Crystal  Space group  Case  Theory  Remark  Result
Ti₂WC₂  R3m  molybdenum-for-tungsten substitution (Mo(W)), 25% Mo doping  DFT-PBEsol  -  density of states within about 0.4 eV of the Fermi energy 0.408 states/eV per atom
Ba₂UCoO₆  Fm3̄m  tungsten-for-uranium substitution (W(U)), substitution level 1/4  PBEsol+SOC  doubtful  density of states within about 0.4 eV of the Fermi energy 0.459 states/eV per atom
HfNbMn₂  Fm3̄m  neutral hafnium monovacancy (V(Hf)), 32-atom supercell  DFT-PBEsol  -  density of states within about 0.4 eV of the Fermi energy 0.949 states/eV per atom; spin polarisation in the vicinity of the Fermi level -35.97 %; total spin magnetic moment of the cell 8.806 μ_B; largest local spin magnetic moment μ_spin 0.916 μ_B
Nb₄MoCN₄  P3m1  neutral niobium monovacancy (V(Nb)) (site 4 of 4), 40-atom supercell  DFT-PBEsol  -  density of states within about 0.4 eV of the Fermi energy 0.288 states/eV per atom
Ta2WSnS8  P1  Se substituting for S (site 4 of 8), 1 in 16  SOGGA11  -  density of states within about 0.4 eV of the Fermi energy 0.353 states/eV per atom
Mg₂YPd₃  P4/mmm  -  DFT-PBEsol  -  density of states within about 0.4 eV of the Fermi energy 0.424 states/eV per atom
Zr₃Ti₃GaSb₂  P6̄2m  hafnium-for-titanium substitution (Hf(Ti)), 11.1% Hf doping  hybrid DFT (HSE06)  -  density of states within about 0.4 eV of the Fermi energy 0.296 states/eV per atom
TiNbCN  P6̄m2  neutral niobium monovacancy (V(Nb)) (next to 4 C and 1 N), 36-atom supercell  DFT-PBEsol  -  density of states within about 0.4 eV of the Fermi energy 0.382 states/eV per atom
ScAg₃Al₂  P6₃/mmc  -  DFT (r2SCAN)  -  density of states within about 0.4 eV of the Fermi energy 0.410 states/eV per atom
VW₃CN₃  P3m1  -  HISS+SOC  -  density of states within about 0.4 eV of the Fermi energy 0.317 states/eV per atom
Ni5Si3  P63/mcm  -  r²SCAN+rVV10  -  density of states within about 0.4 eV of the Fermi energy 0.350 states/eV per atom
Pd₁₂AgSn₃  P4/mmm  neutral palladium monovacancy (V(Pd)) (site 5 of 5), 32-atom supercell  hybrid DFT (HSE06)  -  density of states within about 0.4 eV of the Fermi energy 0.438 states/eV per atom
TiCoSi  P4/nmm  -  mBEEF  -  density of states within about 0.4 eV of the Fermi energy 0.615 states/eV per atom
LaLuRh₅B₄  Fmm2  -  DFT-PBEsol  -  density of states within about 0.4 eV of the Fermi energy 0.330 states/eV per atom; shear modulus (VRH average) 88.99 GPa; VRH-averaged elastic modulus E 232.2 GPa; ω_max(Γ) of the simulation cell 750.3 cm^-1; enthalpy of mixing ΔH_mix from the Fmmm end members La₂Rh₅B₄ and Lu₂Rh₅B₄ 15.54 meV atom⁻¹; Poisson's ratio (Hill) 0.305
Ca₂Pd₃AgAs₄  P4̄m2  magnesium-for-silver substitution (Mg(Ag)), substitution level 1/4  hybrid DFT (HSE06)  -  density of states within about 0.4 eV of the Fermi energy 0.294 states/eV per atom
ordered W₁.₅Mo₀.₅CuAl₅  P4/mmm  lead-for-aluminum substitution (Pb(Al)) (next to 6 Al, 2 Cu, 1 Mo and 3 W), substitution level 1/20  r²SCAN+SOC  -  density of states within about 0.4 eV of the Fermi energy 0.193 states/eV per atom